First-principles data

Within DFT-r2SCAN, GaSb (space group F-43m, no. 216) (under uniaxial compression along [110], all other stress components relaxed) is found to have a min. Ga-Sb distance at max. stress (neighbors defined at zero strain) of 2.59 Å and a maximum Ga–Sb bond length at peak stress (bonds as defined in the unstrained crystal) of 2.64 Å.